Relaxed structures from a DFT study of these cases:
- P on Si's site with added H near the interface of SiO2 on Si(001)
- P on Si's site near the interface of SiO2 on Si(001)

They can include metastable forms and reference structures, such as a clean host or a free molecule. Learned potentials proposed many of the starting structures, and made any amorphous part.

A periodic cell (H7O86PSi165), relaxed in HSE06:
259
Lattice="12.1738 0 0 0 12.1738 0 -0.3008 0.1299 29.8115" pbc="T T T"
O 0.963 8.342 0.038
O 5.977 6.095 0.139
Si 9.367 11.274 0.136
O 3.818 1.384 0.258
Si 2.458 8.965 0.422
O 10.427 10.125 0.522
Si 2.265 0.932 0.573
Si 5.296 1.926 0.723
Si 4.487 5.57 0.652
Si 7.464 6.638 0.701
Si 11.722 7.697 0.66
Si 7.126 10.584 0.662
Si 11.907 3.923 0.771
Si 9.561 3.308 0.931
O 9.871 0.343 1.019
Si 2.322 10.99 1.713
Si 3.517 7.355 1.839
Si 6.114 0.089 1.956
Si 1.117 2.446 1.977
Si 12.1 5.888 2.01
Si 7.209 8.609 1.964
Si 10.909 9.45 1.956
Si 4.821 3.75 2.081
Si 8.414 4.989 2.065
Si 9.661 1.412 2.24
Si 0.516 10.425 3.2
Si 4.169 11.574 3.173
Si 2.92 3.156 3.333
Si 1.765 6.657 3.279
Si 5.322 8.027 3.255
Si 6.639 4.298 3.425
Si 10.248 5.573 3.41
Si 9.043 9.112 3.363
Si 7.808 0.698 3.454
Si 11.583 1.791 3.468
Si 3.535 1.237 4.586
Si 5.984 6.194 4.65
Si 1.122 8.554 4.574
Si 4.748 9.818 4.646
Si 10.873 3.691 4.704
Si 2.365 4.934 4.737
Si 8.443 10.981 4.701
Si 12.121 12.123 4.749
Si 7.202 2.492 4.795
Si 9.652 7.357 4.784
Si 1.763 0.635 6.05
Si 5.333 1.843 6.025
Si 2.927 9.177 5.989
Si 6.59 10.379 6.027
Si 9.061 3.079 6.082
Si 0.517 4.319 6.053
Si 4.201 5.543 6.05
Si 7.791 6.753 6.064
Si 11.515 7.975 6.053
Si 10.262 11.581 6.079
Si 9.672 1.261 7.43
Si 1.137 2.497 7.4
Si 4.772 3.68 7.376
Si 8.4 4.904 7.4
Si -0.072 6.129 7.421
Si 3.565 7.372 7.38
Si 7.198 8.568 7.42
Si 10.876 9.772 7.436
Si 2.349 10.985 7.398
Si 5.974 12.204 7.387
Si 7.816 0.637 8.732
Si 2.965 3.107 8.747
Si 10.218 5.54 8.743
Si 11.493 1.915 8.801
Si 6.585 4.28 8.754
Si 1.757 6.762 8.755
Si 5.383 7.947 8.775
Si 9.04 9.147 8.775
Si 0.517 10.427 8.773
Si 4.163 11.591 8.761
Si 3.545 1.266 10.098
Si 7.21 2.456 10.094
P 10.779 3.737 10.072
Si 2.421 4.949 10.09
Si 5.989 6.099 10.133
Si 1.112 8.573 10.101
Si 4.778 9.775 10.118
Si 8.43 10.999 10.102
Si -0.081 0.083 10.15
Si 9.637 7.319 10.155
H 0.893 2.721 10.314
Si 0.638 4.018 11.277
Si 5.382 1.846 11.447
Si 9.028 3.113 11.445
Si 2.949 9.132 11.443
Si 1.747 0.668 11.506
Si 4.185 5.507 11.53
Si 7.811 6.684 11.505
Si 11.495 7.889 11.469
Si 6.606 10.4 11.458
Si 10.256 11.612 11.456
Si -0.018 5.957 12.679
Si 9.709 1.307 12.799
Si 7.184 8.553 12.78
Si 10.84 9.747 12.757
Si 2.341 10.954 12.76
Si 6.001 12.228 12.822
Si 4.802 3.635 12.85
Si 8.454 4.877 12.912
Si 3.527 7.343 12.852
Si 1.224 2.459 12.957
Si 7.84 0.765 14.136
Si 10.389 5.502 14.141
Si 8.994 9.193 14.101
Si 0.508 10.309 14.077
Si 4.148 11.548 14.122
Si 11.507 1.897 14.225
Si 1.703 6.642 14.181
Si 5.371 7.978 14.154
Si 3.075 3.005 14.324
Si 6.582 4.216 14.264
Si 9.729 7.384 15.395
Si 8.382 11.073 15.405
Si -0.099 12.134 15.409
Si 5.986 6.162 15.469
Si 1.054 8.502 15.513
Si 4.783 9.782 15.534
Si 3.606 1.081 15.633
Si 10.924 3.717 15.623
Si 2.507 4.899 15.592
Si 7.155 2.389 15.74
Si 7.954 6.59 16.625
Si 10.287 11.412 16.706
Si 1.78 0.077 16.794
Si 11.259 8.435 16.848
Si 2.834 9.322 16.782
Si 6.454 10.926 16.75
Si 8.892 3.559 16.874
Si 0.692 4.305 16.914
Si 5.55 1.03 16.995
Si 4.317 5.571 16.994
O 8.291 5.065 17.111
O 10.733 9.925 17.215
O 2.303 10.781 17.282
O 0.416 5.745 17.617
H 4.797 4.34 17.688
H 10.043 0.108 17.887
O 7.862 7.629 17.879
O 1.055 3.303 18.149
O 3.087 8.402 18.126
O 6.909 10.156 18.139
O 1.284 0.725 18.202
O 9.22 3.108 18.414
O 11.351 7.82 18.357
Si 4.167 7.295 18.632
Si 11.709 6.332 18.831
Si 7.047 8.678 18.786
O 5.557 8.076 18.935
Si 1.593 2.065 19.03
O 10.369 5.459 18.979
Si 4.611 1.323 19.204
O 3.203 2.169 19.228
Si 9.668 4.143 19.586
O 4.32 12.008 19.816
O 3.741 6.719 20.114
O 5.629 2.105 20.192
O 0.396 6.334 20.175
O 7.845 8.827 20.18
O 0.785 1.968 20.43
O 8.412 4.634 20.445
O 10.762 3.398 20.473
H 2.128 11.005 20.617
O 6.091 5.735 20.801
O 10.591 0.867 21.141
O 8.001 1.458 21.098
H 2.41 7.948 21.058
O 8.723 11.142 21.134
Si 3.462 11.39 21.072
Si 11.539 2.189 21.17
Si 4.716 6.358 21.379
Si 6.551 2.019 21.516
Si 7.277 4.919 21.529
Si 8.123 9.692 21.517
Si 9.116 0.434 21.661
Si 0.538 6.959 21.651
O 1.718 8.053 21.716
O 4.209 10.105 21.705
O 6.721 3.513 22.105
O 11.331 7.672 22.062
O 3.353 0.357 22.218
O 5.05 7.698 22.203
O 4.014 5.233 22.297
O 6.723 9.803 22.3
O 9.19 9.019 22.501
O 0.793 5.701 22.633
Si 5.239 9.253 22.595
O 5.86 1.082 22.651
O 11.779 2.654 22.7
O 7.777 5.814 22.782
Si 4.336 1.143 23.222
O 3.899 2.691 23.18
O 9.976 4.572 23.208
Si 10.386 8.239 23.222
O 9.044 0.524 23.277
Si 3.884 4.242 23.568
Si 11.013 3.51 23.839
Si 8.961 5.643 23.87
O 9.736 7.035 24.095
Si 1.085 5.319 24.163
O 11.262 9.156 24.233
O 5.004 9.421 24.195
O 2.468 4.524 24.273
O 11.306 0.242 24.486
Si 9.856 0.937 24.601
O 4.24 0.467 24.697
O 10.113 2.523 24.742
O -0.072 4.323 24.712
O 5.048 4.533 24.66
O 1.146 6.67 25.027
O 1.697 12.002 24.983
O 4.8 7.061 25.163
O 8.412 5.114 25.285
Si 5.434 8.514 25.47
O 7.057 8.507 25.638
Si 0.224 12.156 25.631
Si 3.086 0.112 25.776
Si 11.175 9.374 25.843
O 9.07 0.462 25.907
Si 4.947 5.616 25.858
O 9.588 9.419 26.126
O -0.244 10.744 26.307
Si 1.126 7.375 26.475
O 2.26 8.527 26.515
O 0.321 1.306 26.601
O 11.87 8.131 26.631
Si 8.072 9.276 26.645
O 6.285 5.735 26.74
O 3.303 11.014 26.741
O 2.911 1.398 26.753
Si 7.758 5.081 26.754
O 3.688 5.22 26.768
O 7.469 10.768 26.832
O 4.809 8.993 26.888
O 7.468 3.565 27.212
Si 8.292 12.11 27.199
Si 3.314 9.489 27.267
Si 1.562 1.928 27.483
O 1.754 3.549 27.641
O 1.4 6.204 27.579
O 7.292 1.052 27.778
Si 2.489 5.004 27.815
O 8.721 5.896 27.775
O 8.163 8.488 28.05
Si 7.292 2.529 28.429
O 9.328 11.736 28.381
Si 8.732 7.167 28.811
O 1.282 1.221 28.914
O 3.003 9.398 28.856
H -0.17 4.287 29.173
H 6.037 10.494 29.233
O 5.897 2.601 29.265
O 3.172 5.18 29.276
O 8.554 2.83 29.383
O 10.257 7.439 29.353

A periodic cell (H7O86PSi165, charge +1, net moment 1 μB), relaxed in HSE06:
259
Lattice="12.1738 0 0 0 12.1738 0 -0.3008 0.1299 29.8115" pbc="T T T"
O 0.96 8.323 0.03
O 5.955 6.091 0.118
Si 9.349 11.255 0.123
O 3.809 1.369 0.26
Si 2.455 8.948 0.411
O 10.401 10.095 0.496
Si 2.255 0.917 0.56
Si 4.472 5.559 0.638
Si 11.717 7.669 0.635
Si 5.288 1.913 0.716
Si 7.445 6.627 0.673
Si 7.109 10.567 0.653
Si 11.891 3.905 0.756
Si 9.544 3.287 0.909
O 9.856 0.305 1.034
Si 2.313 10.973 1.698
Si 3.509 7.339 1.837
Si 6.105 0.076 1.95
Si 10.888 9.413 1.921
Si 1.101 2.429 1.962
Si 8.387 4.975 2.032
Si 12.091 5.868 1.996
Si 7.195 8.59 1.952
Si 4.812 3.74 2.07
Si 9.644 1.398 2.229
Si 0.494 10.383 3.155
Si 4.161 11.558 3.162
Si 2.909 3.141 3.314
Si 1.758 6.635 3.271
Si 5.318 8.007 3.255
Si 9.031 9.094 3.347
Si 6.629 4.287 3.416
Si 10.214 5.572 3.365
Si 7.794 0.69 3.454
Si 11.569 1.776 3.451
Si 3.528 1.228 4.568
Si 1.117 8.537 4.558
Si 4.742 9.803 4.639
Si 10.833 3.69 4.651
Si 2.368 4.911 4.727
Si 5.993 6.178 4.656
Si 8.431 10.964 4.687
Si 12.087 12.074 4.692
Si 7.183 2.486 4.796
Si 9.645 7.342 4.769
Si 1.737 0.552 5.969
Si 5.315 1.828 6.029
Si 0.464 4.342 5.979
Si 4.198 5.54 6.049
Si 11.511 7.962 6.038
Si 2.92 9.161 5.981
Si 6.584 10.363 6.019
Si 9.053 3.076 6.071
Si 7.808 6.736 6.078
Si 10.252 11.556 6.063
Si 0.782 2.35 7.115
Si 9.603 1.229 7.401
Si 4.865 3.71 7.371
Si 8.461 4.898 7.425
Si -0.049 6.124 7.41
Si 3.579 7.369 7.383
Si 7.203 8.559 7.418
Si 10.871 9.753 7.426
Si 2.341 10.97 7.391
Si 5.958 12.186 7.379
H 2.045 2.783 8.07
Si 7.783 0.614 8.737
Si 1.769 6.753 8.748
Si 4.16 11.576 8.749
Si 11.403 1.841 8.76
Si 6.645 4.294 8.771
Si 10.295 5.516 8.769
Si 5.393 7.947 8.779
Si 9.044 9.129 8.774
Si 0.515 10.411 8.757
Si 3.303 3.199 8.991
Si -0.066 0.069 10.137
Si 7.252 2.459 10.101
P 10.907 3.696 10.114
Si 5.982 6.101 10.141
Si 1.125 8.571 10.098
Si 4.788 9.776 10.123
Si 8.439 10.987 10.104
Si 3.634 1.223 10.159
Si 2.392 4.972 10.162
Si 9.642 7.297 10.161
Si 2.955 9.148 11.447
Si 1.764 0.675 11.488
Si 5.45 1.846 11.495
Si 9.082 3.106 11.464
Si 0.568 4.282 11.47
Si 7.809 6.688 11.517
Si 11.486 7.941 11.46
Si 6.617 10.404 11.468
Si 10.263 11.626 11.455
Si 4.184 5.528 11.571
Si 9.713 1.3 12.821
Si -0.043 6.114 12.803
Si 7.195 8.562 12.794
Si 10.841 9.777 12.773
Si 2.344 10.97 12.771
Si 1.187 2.482 12.894
Si 4.819 3.647 12.862
Si 8.463 4.881 12.914
Si 3.55 7.38 12.881
Si 6.037 12.221 12.86
Si 8.998 9.215 14.119
Si 0.512 10.33 14.089
Si 4.156 11.565 14.13
Si 7.859 0.768 14.176
Si 11.508 1.91 14.223
Si 10.364 5.519 14.192
Si 1.748 6.692 14.242
Si 5.391 8 14.182
Si 3.058 3.025 14.289
Si 6.595 4.226 14.281
Si 9.729 7.417 15.425
Si 8.396 11.083 15.444
Si -0.088 12.155 15.418
Si 5.994 6.172 15.485
Si 1.061 8.543 15.547
Si 3.598 1.105 15.623
Si 10.933 3.722 15.64
Si 2.513 4.9 15.605
Si 4.789 9.804 15.55
Si 7.159 2.402 15.759
Si 7.956 6.607 16.646
Si 10.303 11.439 16.733
Si 1.787 0.102 16.805
Si 2.847 9.352 16.807
Si 6.453 10.95 16.771
Si 8.897 3.569 16.892
Si 0.694 4.324 16.934
Si 11.267 8.46 16.88
Si 5.54 1.057 17.003
Si 4.324 5.573 17.008
O 8.307 5.081 17.111
O 10.766 9.958 17.242
O 2.327 10.816 17.301
O 0.412 5.774 17.609
H 4.805 4.338 17.693
H 10.065 0.145 17.905
O 7.863 7.651 17.89
O 3.087 8.411 18.135
O 1.276 0.759 18.198
O 1.055 3.334 18.174
O 6.895 10.172 18.156
O 9.232 3.117 18.424
O 11.349 7.835 18.379
Si 4.163 7.301 18.648
Si 11.716 6.344 18.846
Si 7.04 8.693 18.804
O 5.553 8.08 18.933
Si 1.589 2.087 19.048
O 10.381 5.463 18.985
Si 4.603 1.336 19.219
O 3.199 2.187 19.234
Si 9.675 4.152 19.603
O 4.311 12.015 19.809
O 3.737 6.72 20.121
O 5.629 2.114 20.195
O 0.417 6.343 20.177
O 7.838 8.834 20.192
O 0.783 1.975 20.443
O 8.409 4.646 20.44
O 10.765 3.407 20.488
H 2.127 11.001 20.613
O 6.083 5.729 20.8
O 10.588 0.871 21.138
O 7.997 1.455 21.088
H 2.413 7.963 21.09
O 8.725 11.142 21.14
Si 3.46 11.387 21.071
Si 11.536 2.191 21.186
Si 4.712 6.354 21.388
Si 6.552 2.02 21.521
Si 7.274 4.922 21.53
Si 8.122 9.696 21.532
Si 9.113 0.437 21.662
Si 0.54 6.958 21.662
O 1.716 8.056 21.743
O 4.212 10.101 21.692
O 6.729 3.513 22.107
O 11.325 7.663 22.056
O 3.353 0.353 22.215
O 5.053 7.698 22.201
O 4.006 5.233 22.303
O 6.721 9.809 22.311
O 9.188 9.015 22.509
O 0.787 5.692 22.634
Si 5.236 9.253 22.596
O 5.858 1.081 22.651
O 11.773 2.646 22.716
O 7.776 5.821 22.777
Si 4.333 1.141 23.222
O 3.895 2.687 23.174
O 9.966 4.561 23.209
Si 10.386 8.231 23.223
O 9.036 0.537 23.275
Si 3.875 4.236 23.571
Si 11.004 3.506 23.852
Si 8.956 5.639 23.868
O 9.738 7.027 24.096
Si 1.078 5.313 24.166
O 11.266 9.147 24.23
O 4.99 9.418 24.194
O 2.458 4.513 24.275
O 11.293 0.233 24.483
Si 9.848 0.935 24.603
O 4.234 0.462 24.695
O -0.083 4.325 24.72
O 5.038 4.524 24.663
O 10.108 2.519 24.758
O 1.142 6.667 25.025
O 1.69 11.995 24.979
O 4.79 7.054 25.159
O 8.396 5.106 25.277
Si 5.426 8.506 25.464
O 7.049 8.496 25.626
Si 0.216 12.148 25.624
Si 11.171 9.369 25.838
Si 3.079 12.279 25.772
O 9.053 0.452 25.901
Si 4.936 5.61 25.857
O 9.582 9.415 26.113
O -0.25 10.738 26.306
Si 1.116 7.37 26.473
O 2.252 8.52 26.516
O 0.31 1.299 26.593
O 11.862 8.126 26.632
Si 8.067 9.264 26.63
O 2.903 1.391 26.749
Si 7.742 5.066 26.744
O 6.274 5.728 26.741
O 3.296 11.008 26.741
O 3.678 5.216 26.77
O 7.459 10.751 26.83
O 4.804 8.986 26.884
O 7.449 3.549 27.2
Si 8.273 12.099 27.189
Si 3.31 9.482 27.261
Si 1.552 1.921 27.472
O 1.74 3.541 27.636
O 1.387 6.198 27.578
O 7.263 1.034 27.766
Si 2.473 4.997 27.809
O 8.711 5.87 27.769
O 8.163 8.47 28.034
Si 7.274 2.511 28.412
O 9.31 11.739 28.377
Si 8.727 7.148 28.791
O 1.272 1.213 28.906
O 3.004 9.384 28.854
H -0.18 4.269 29.16
H 6.009 10.478 29.232
O 5.886 2.591 29.262
O 3.149 5.166 29.276
O 10.255 7.403 29.333
O 8.542 2.801 29.366

A periodic cell (H7O86PSi165), relaxed in HSE06:
259
Lattice="12.1738 0 0 0 12.1738 0 -0.3008 0.1299 29.8115" pbc="T T T"
O 0.949 8.332 0.02
O 5.96 6.068 0.12
Si 9.355 11.262 0.13
O 3.801 1.37 0.246
Si 2.444 8.953 0.41
O 10.423 10.117 0.507
Si 2.249 0.919 0.566
Si 4.471 5.552 0.644
Si 11.712 7.685 0.649
Si 7.112 10.568 0.649
Si 5.28 1.91 0.713
Si 7.444 6.617 0.684
Si 11.892 3.908 0.766
Si 9.545 3.293 0.926
O 9.852 0.329 1.02
Si 2.311 10.975 1.703
Si 3.494 7.341 1.822
Si 6.098 0.073 1.945
Si 7.183 8.584 1.938
Si 10.898 9.438 1.941
Si 1.101 2.43 1.972
Si 12.084 5.875 2.001
Si 4.805 3.733 2.072
Si 8.397 4.975 2.058
Si 9.642 1.399 2.239
Si 5.291 8.019 3.23
Si 0.508 10.409 3.188
Si 4.156 11.561 3.168
Si 2.907 3.141 3.327
Si 1.75 6.642 3.269
Si 9.022 9.078 3.326
Si 7.786 0.685 3.449
Si 6.62 4.286 3.416
Si 10.233 5.56 3.403
Si 11.568 1.775 3.463
Si 3.524 1.225 4.58
Si 5.944 6.191 4.615
Si 1.107 8.537 4.565
Si 4.731 9.8 4.641
Si 10.852 3.674 4.695
Si 2.349 4.919 4.729
Si 8.41 10.936 4.652
Si 12.106 12.101 4.736
Si 7.186 2.484 4.793
Si 9.63 7.345 4.774
Si 1.752 0.618 6.039
Si 5.315 1.839 6.031
Si 0.502 4.304 6.041
Si 4.182 5.534 6.043
Si 7.737 6.756 6.015
Si 11.504 7.953 6.047
Si 2.911 9.155 5.986
Si 6.576 10.367 6.017
Si 10.226 11.511 6.014
Si 9.046 3.071 6.081
Si 9.638 1.18 7.345
Si 1.125 2.482 7.389
Si 4.761 3.684 7.387
Si 8.368 4.934 7.354
Si -0.071 6.111 7.415
Si 3.557 7.355 7.388
Si 7.192 8.559 7.407
Si 10.87 9.752 7.424
Si 2.343 10.971 7.387
Si 5.972 12.196 7.381
Si 7.813 0.631 8.729
Si 11.437 1.822 8.684
Si 10.193 5.536 8.681
Si 4.159 11.575 8.749
Si 2.947 3.092 8.754
Si 6.593 4.271 8.755
Si 1.751 6.732 8.768
Si 5.385 7.941 8.771
Si 9.043 9.12 8.773
Si 0.514 10.425 8.764
P 10.05 3.427 9.474
Si -0.094 0.09 10.141
Si 3.524 1.241 10.089
Si 7.168 2.435 10.113
Si 2.44 4.928 10.13
Si 6.013 6.101 10.129
Si 1.127 8.573 10.093
Si 4.785 9.771 10.115
Si 8.428 10.986 10.088
Si 9.662 7.286 10.153
H 11.796 3.847 10.85
Si 5.338 1.833 11.44
Si 8.989 3.078 11.438
Si 2.956 9.145 11.444
Si 10.248 11.619 11.45
Si 1.737 0.676 11.5
Si 4.222 5.516 11.533
Si 7.832 6.687 11.506
Si 11.507 7.922 11.464
Si 6.611 10.401 11.457
Si 0.785 4.323 11.641
Si 6.004 0.06 12.817
Si 9.727 1.316 12.798
Si 7.204 8.559 12.78
Si 10.849 9.768 12.76
Si 2.347 10.97 12.767
Si 4.83 3.64 12.852
Si 8.492 4.876 12.899
Si 0.026 6.144 12.862
Si 3.554 7.362 12.859
Si 1.285 2.475 12.976
Si 7.852 0.775 14.13
Si 9.008 9.207 14.104
Si 0.518 10.329 14.083
Si 4.161 11.562 14.13
Si 11.535 1.915 14.212
Si 10.395 5.516 14.183
Si 5.397 7.991 14.162
Si 3.125 3.016 14.349
Si 6.617 4.222 14.261
Si 1.782 6.733 14.292
Si 9.741 7.411 15.417
Si 8.398 11.089 15.403
Si -0.072 12.156 15.412
Si 6.006 6.166 15.469
Si 4.798 9.795 15.544
Si 10.955 3.718 15.637
Si 2.539 4.909 15.627
Si 1.08 8.578 15.579
Si 3.64 1.097 15.651
Si 7.177 2.395 15.742
Si 7.968 6.596 16.634
Si 10.301 11.446 16.705
Si 1.804 0.114 16.806
Si 2.863 9.379 16.83
Si 6.478 10.935 16.756
Si 8.916 3.561 16.878
Si 0.71 4.333 16.939
Si 11.265 8.471 16.877
Si 5.579 1.039 17.011
Si 4.351 5.586 17.018
O 8.32 5.07 17.103
O 10.737 9.962 17.238
O 2.367 10.847 17.34
O 0.404 5.785 17.605
H 4.841 4.366 17.724
H 10.05 0.155 17.874
O 7.865 7.62 17.898
O 6.934 10.157 18.14
O 1.262 0.784 18.185
O 1.075 3.364 18.201
O 3.107 8.433 18.157
O 9.242 3.116 18.42
O 11.342 7.848 18.382
Si 4.183 7.315 18.65
Si 11.711 6.355 18.839
Si 7.063 8.684 18.799
Si 1.599 2.096 19.046
O 10.378 5.473 18.993
O 5.57 8.096 18.962
Si 4.624 1.329 19.213
O 3.212 2.17 19.232
Si 9.681 4.152 19.595
O 4.338 12.012 19.821
O 3.749 6.725 20.121
O 5.631 2.12 20.204
O 0.415 6.35 20.172
O 7.865 8.832 20.188
O 0.796 1.976 20.447
O 8.417 4.634 20.446
O 10.775 3.41 20.483
H 2.143 11.006 20.607
O 6.093 5.728 20.802
O 10.595 0.875 21.14
O 8.001 1.456 21.093
H 2.413 7.963 21.078
O 8.736 11.144 21.144
Si 3.474 11.388 21.07
Si 11.546 2.195 21.18
Si 4.722 6.356 21.384
Si 6.557 2.022 21.524
Si 7.283 4.92 21.532
Si 8.134 9.696 21.528
Si 9.121 0.44 21.662
Si 0.543 6.961 21.656
O 1.722 8.056 21.738
O 4.217 10.098 21.699
O 6.736 3.514 22.116
O 11.331 7.667 22.061
O 3.361 0.351 22.219
O 5.062 7.694 22.208
O 4.015 5.232 22.298
O 6.729 9.806 22.302
O 9.194 9.018 22.516
O 0.79 5.695 22.629
Si 5.246 9.251 22.595
O 5.865 1.084 22.658
O 11.78 2.65 22.713
O 7.784 5.822 22.779
Si 4.339 1.142 23.224
O 3.898 2.688 23.175
O 9.972 4.562 23.212
Si 10.39 8.233 23.227
O 9.043 0.54 23.276
Si 3.882 4.239 23.567
Si 11.012 3.507 23.85
Si 8.961 5.639 23.872
O 9.744 7.027 24.099
Si 1.083 5.317 24.161
O 11.269 9.149 24.235
O 5.003 9.419 24.194
O 2.465 4.52 24.269
O 11.299 0.232 24.482
Si 9.855 0.936 24.605
O 4.238 0.467 24.699
O -0.075 4.326 24.718
O 5.045 4.527 24.66
O 10.119 2.519 24.758
O 1.144 6.672 25.02
O 1.694 11.995 24.979
O 4.794 7.056 25.16
O 8.401 5.106 25.281
Si 5.431 8.507 25.467
O 7.054 8.497 25.631
Si 0.22 12.148 25.626
Si 11.174 9.369 25.845
Si 3.081 12.281 25.774
O 9.063 0.454 25.903
Si 4.941 5.611 25.857
O 9.586 9.411 26.121
O -0.247 10.739 26.308
Si 1.122 7.371 26.471
O 2.258 8.521 26.508
O 0.312 1.3 26.591
O 11.868 8.125 26.633
Si 8.069 9.266 26.639
O 6.278 5.731 26.739
O 3.302 11.007 26.736
O 2.903 1.39 26.753
Si 7.748 5.07 26.751
O 3.681 5.213 26.765
O 7.464 10.758 26.824
O 4.807 8.986 26.885
O 7.455 3.555 27.206
Si 8.281 12.102 27.193
Si 3.311 9.483 27.262
Si 1.551 1.92 27.478
O 1.741 3.541 27.629
O 1.393 6.197 27.571
O 7.276 1.042 27.766
Si 2.477 4.994 27.808
O 8.716 5.883 27.767
O 8.156 8.476 28.043
Si 7.277 2.517 28.422
O 9.316 11.733 28.376
Si 8.722 7.153 28.804
O 2.995 9.39 28.849
O 1.265 1.213 28.907
H -0.184 4.268 29.167
H 6.028 10.488 29.216
O 5.881 2.588 29.256
O 3.154 5.161 29.271
O 10.245 7.425 29.345
O 8.538 2.814 29.378
